Calculated properties

With RPBE//r2SCAN+rVV10, we obtain for the reaction Ti(NMe2)4 → C8H23N4Ti* + H* (by C-H scission; Ti(NMe2)4 = tetrakis(dimethylamido)titanium) on clean (0001) surface of cobalt (0.84 nm² surface unit cell) (remark: not checked against measurements) a reaction energy (from the separated reactants to the adsorbed products) of 1.43 eV.

Calculations on the etch step (*Si)2(*SiF)SiF → the surface without it + SiF2(g) (SiF2 leaving, with its neighbour's F) on F-terminated Si(100)-(2×1), one F per dimer atom (surface unit cell of 1.18 nm²) with HSE06-D3(BJ)//r2SCAN+rVV10 (remark: not checked against measurements) yield a reaction energy (to the separated products, at the best site found) of 4.92 eV.

With RPBE//rev-vdW-DF2, we obtain for the reaction BC* → B* + C* on Ni/Si-terminated NiSi(111) (remark: not checked against measurements; the surface itself rearranges) a reaction energy (each species adsorbed separately) of 0.03 eV.

Calculations on the reaction Zr-O + H2O → Zr-OH + H-O of one molecule with one Zr-O bond in amorphous Zr2Al2O7 (mean over 3 typical bonds) with r2SCAN+rVV10 (remark: this method missed its lab check on reaction energies; a learned potential made the glass; the search is unsure in glasses with a metal; many such bonds gave no path; at some sites the attacked bond doesn't fully break) yield a reaction energy (from the free gas and the empty glass, negative if favourable) of 1.44 eV.

With optB88-vdW//r2SCAN+rVV10, we obtain for the reaction [C4H9N]H* + HfCp(NMe2)3 → [C4H9N]Hf(C5H5)(NMe2)2* + HNMe2 (HfCp(NMe2)3 = (cyclopentadienyl)tris(dimethylamido)hafnium) at a full inhibitor layer of butylamine (bound by BuNH2 + OH* → C4H10N* + H2O; 4.2 per nm²) on amorphous HfO2 with 6.7 OH/nm² (1.19 nm² surface unit cell) (remark: not checked against measurements; one patch of a glass that a learned potential made) a reaction energy (from the separated reactants to the adsorbed products) of 1.20 eV and a reaction energy (from the separated reactants to the separated products) of 0.81 eV.

Calculations on the elementary step SiH2OH* + * → SiH2* + OH* on Ru(10-15) with RPBE//rev-vdW-DF2 (remark: not checked against measurements; a bond is so stretched that an adsorbate may be little more than its pieces) yield a reaction energy (each species adsorbed separately) of 0.16 eV.

With r2SCAN+rVV10, we obtain for the reaction Si-F + HCl → Si-Cl + HF of one molecule with one Si-F bond in fluorinated silicate glass (SiOF) containing 7 at.% F (Si36F8O68 cell) (one 1.58 Å bond taken as typical, bond lengths at the attacked Si: 1.58 Å to F and 1.60, 1.60, 1.63 Å to O, outgoing F attached to 1 Si) (remark: this method missed its lab check on reaction energies; the glass is a bond-switching model) a reaction energy (from the free gas and the empty glass, with the by-product removed to the gas, negative if favourable) of 0.60 eV.

With HSE06-D3(BJ)//r2SCAN+rVV10, we obtain for the reaction butanal → butanal* (bound by its C and its O) on Cu2O(100) with 5.6 bridging OH per nm² (a model of copper's native oxide) (1.43 nm² cell) (remark: not checked against measurements) a reaction energy (from the separated reactants to the adsorbed products) of -0.95 eV.

Calculations on the reaction NHN* → N2* + H* on Rh(211) with optB88-vdW//rev-vdW-DF2 (remark: not checked against measurements) yield a reaction energy (each species adsorbed separately) of -0.70 eV.

With rev-vdW-DF2, we obtain for the reaction AlH(CH3)F* → AlH(CH3)* + F* on Al/Rh-terminated RhAl(110) (remark: this method puts whole depositions too far uphill; a bond is so stretched that an adsorbate may be little more than its pieces) a reaction energy (each species adsorbed separately) of 0.80 eV.

With rev-vdW-DF2 on r2SCAN+rVV10 geometries, we obtain for the reaction B-N + NH3 → B-NH2 + H-N of one molecule with one B-N bond in amorphous sp²-bonded BN (at one 1.47 Å bond picked as typical, with the attacked B bonded to 3 N, and the leaving N to 3 B at angles of 110° and 122° to the bond) (remark: the same calculation in r2SCAN+rVV10 missed its lab check on reaction energies; the glass is a bond-switching model; other bonds change too; the attacked bond doesn't fully break) a reaction energy (from the free gas and the empty glass, negative if favourable) of 0.24 eV.

With RPBE//rev-vdW-DF2, we obtain for the reaction C2H6* → 2 CH3* on Si-terminated hexagonal MoSi2(10-11) (remark: not checked against measurements) a reaction energy (each species adsorbed separately) of -0.31 eV.

With RPBE//rev-vdW-DF2, we obtain for the elementary step C2H6* + * → C2H5* + H* on Pt(111) (remark: not checked against measurements) a reaction energy (each species adsorbed separately) of 0.13 eV.

With r2SCAN+rVV10, we obtain for the reaction O-H* + MoO2Cl2 → O-MoO2Cl* + HCl at a full inhibitor layer of butyltrihydroxysilane (bound by Si(nBu)(OH)3 + OH* → SiC4H11O3* + H2O; 3.6 per nm²) on amorphous Al2O3 with 7.2 OH per nm² (1.11 nm² cell) (remark: not checked against measurements; one patch of a glass that a learned potential made; the separated products may be too high; the slab has a lower form) a reaction energy (from the separated reactants to the separated products) of -0.02 eV.

With rev-vdW-DF2, we obtain for AlH(CH3)2F* → Al(CH3)2F* + H* on the Al-terminated RuAl(100) surface (remark: this method puts whole depositions too far uphill) a reaction energy (each species adsorbed separately) of 0.33 eV.

Calculations on CO* dissociation to C* and O* on the Al/Ni termination of NiAl(110) with rev-vdW-DF2 (remark: not checked against measurements) yield a reaction energy (each species adsorbed separately) of -0.24 eV.

Calculations on the surface reaction TiCpCl3(ads) + Al(CH3)2(ads) → TiCpCl2(ads) + Al(CH3)2Cl(ads) on Al-terminated γ-TiAl(110) with optB88-vdW//rev-vdW-DF2 (remark: this method puts whole depositions too far uphill) yield a reaction energy (each species adsorbed separately) of -1.12 eV.

Calculations on CHCC* → CCC* + H* on the Al-terminated θ-CuAl2(001) surface with r2SCAN+rVV10//rev-vdW-DF2 (remark: not checked against measurements; the surface itself rearranges) yield a reaction energy (each species adsorbed separately) of 1.07 eV.

With HSE06-D3(BJ)//r2SCAN+rVV10, we obtain for the reaction N-H* + SiH3Me → N-SiH2Me* + H2 (SiH3Me = methylsilane) on amorphous Si3N4 surface with 4.3 NH2 nm⁻² and 4.3 NH nm⁻² (1.16 nm² surface unit cell) (remark: not checked against measurements; its edge-sharing tetrahedra may be unusually reactive; one patch of a glass that a learned potential made; the slab has a lower form) a reaction energy (from the separated reactants to the adsorbed products) of -0.90 eV, a reaction energy (from the separated reactants to the separated products) of -0.80 eV and a desorption energy of the gaseous product of 0.11 eV.

With HSE06-D3(BJ)//r2SCAN+rVV10, we obtain for the reaction Hf(NMe2)3* → Hf(NMe2)2* + NMe2* (further dissociation; following Hf(NMe2)4 → Hf(NMe2)3* + NMe2*; the grafted Hf is bonded to three O of the surface) on bare anatase TiO2(101) (1.16 nm² cell) (remark: not checked against measurements) a reaction energy of 1.48 eV.

With RPBE//r2SCAN+rVV10, we obtain for the reaction imidazole → N2C3H3* + H* (by N-H scission) on clean (110) surface of molybdenum (1.12 nm² surface unit cell) (remark: not checked against measurements) a reaction energy (from the separated reactants to the adsorbed products, with the surface annealed) of -1.38 eV.

Calculations on SiH4* + Cl* → SiH3* + HCl* on the Si-terminated PtSi(011) surface (b < a < c) with optB88-vdW//rev-vdW-DF2 (remark: not checked against measurements) yield a reaction energy (each species adsorbed separately) of 0.67 eV.

Calculations on the reaction BH3(g) → BH2* + H* (dissociative adsorption; BH2 goes to the C atom and H to the Si atom) at two bonded surface atoms (bare Si and bare C) on 4H-SiC(11-20) with all other sites capped by H (surface cell area 1.07 nm²) with HSE06-D3(BJ)//r2SCAN+rVV10 (remark: not checked against measurements) yield a reaction energy (from the separated reactants to the product) of -3.30 eV.

With r2SCAN+rVV10, we obtain for the reaction ZrCl4 → ZrCl3* + Cl* on bare TiN(100) (1.16 nm² cell) (remark: not checked against measurements) a reaction energy (from the separated reactants to the adsorbed products) of -2.44 eV.

With r2SCAN+rVV10, we obtain for the reaction Si-O + H2O → Si-OH + H-O of one molecule with one Si-O bond in boron-doped amorphous silica (4 B per 15 Si, Si30B8O72 supercell) (for one 1.62 Å Si–O bond chosen for its low-energy transition state, attacked Si coordinated by 4 O, leaving O by 2 Si, Si–O–Si angle 149°) (remark: this method missed its lab check on reaction energies; the glass is a bond-switching model) a reaction energy (from the free gas and the empty glass, negative if favourable) of -0.42 eV.

Calculations on COH* → CO* + H* on the Al-terminated Al3Ta(110) surface with r2SCAN+rVV10//rev-vdW-DF2 (remark: not checked against measurements) yield a reaction energy (each species adsorbed separately) of -0.52 eV.

Calculations on the reaction CH3NCH2* → CH3NCH* + H* on Si-terminated ZrSi2(021) (axes c < a < b) with optB88-vdW//rev-vdW-DF2 (remark: not checked against measurements) yield a reaction energy (each species adsorbed separately) of -0.30 eV.

With ωB97M-V//r2SCAN+rVV10, we obtain for the reaction O-H* + Hf(OtBu)4 → O-Hf(OtBu)3* + tBuOH (Hf(OtBu)4 = tetrakis(tert-butoxo)hafnium) at a full inhibitor layer of acetic acid (bound by AcOH + OH* → C2H3O2* + H2O; 3.4 per nm²), less one molecule per cell, on amorphous SiO2 with 4.1 OH/nm² (1.45 nm² surface unit cell) (remark: not checked against measurements; one patch of a glass that a learned potential made; the slab has a lower form) a reaction energy (from the separated reactants to the adsorbed products) of -1.65 eV.

With rev-vdW-DF2//r2SCAN+rVV10, we obtain for the reaction Ru(tmm)(CO)3 → C7H5O3Ru* + H* (by C-H scission; Ru(tmm)(CO)3 = tricarbonyl(trimethylenemethane)ruthenium) at a full inhibitor layer of pyridine (bound by pyridine → C5H4N* + ½ H2; 4.7 per nm²), less one molecule per cell, on bare W(110) (1.48 nm² cell) (remark: not checked against measurements; the inhibitors move aside, over an unknown barrier) a reaction energy (from the separated reactants to the adsorbed products) of -0.71 eV.

With r2SCAN+rVV10//rev-vdW-DF2, we obtain for CH2NCH* → CH2NC* + H* on the Mo/N-terminated β-Mo2N(001) surface (remark: not checked against measurements; the program warned about an electronic state) a reaction energy (each species adsorbed separately) of 0.18 eV.

Calculations on the reaction Mg(C5H5)2(g) → MgC5H5* + C5H5* (dissociative adsorption; MgC5H5 goes to the Ga atom and C5H5 to the N atom) at two top atoms that surface each other across a trough (bare Ga and bare N) on bare GaN(11-20) (surface cell area 1.14 nm²) with ωB97M-V//r2SCAN+rVV10 (remark: not checked against measurements; one fragment hasn't reached its own site) yield a reaction energy (from the separated reactants to the product) of -0.78 eV.

With r2SCAN+rVV10//rev-vdW-DF2, we obtain for Al(CH3CH(CH3)O)Cl(ad) dissociation to AlCl(ad) + CH3CH(CH3)O(ad) over Al3Ti(110) with Al termination (remark: this method puts whole depositions too far uphill) a reaction energy (each species adsorbed separately) of 0.58 eV.